According to GGA-PBEsol, a single Pt adatom at a close-packed step on vicinal Ta(110) has a distance to the nearest Ta atom at the step's foot of 2.50 Å, a Bader charge at the foot of the step of -1.17 e and a size of the Hirshfeld local spin moment at the step foot of 0.00 μ_B.